Within HSE12+SOC, AuMgSrSi$_{2}$ [F222] is found to have an average DOS within approximately ±0.4 eV of the Fermi level of 0.185 states/eV per atom.